Compound	Space group	Method	Product of λ and the phonons' mean square energy in r2SCAN, with any correction for spin-orbit coupling [meV²]	Logarithmic mean energy of the phonons that couple [meV]
In3ZrMg2	Cmmm, orthorhombic	r²SCAN	73	14.9